When Mn3 S4 Sc1 (space group R3̄m) is calculated with AM05 (remark: doubtful: it includes the strain energy of another functional's geometry), the enthalpy of formation is -0.77 eV/atom.
When Au2 S4 W1 (space group I4̄2m) is calculated with DFT (LDA) (remark: doubtful: it includes the strain energy of another functional's geometry), the enthalpy of formation is -0.27 eV/atom.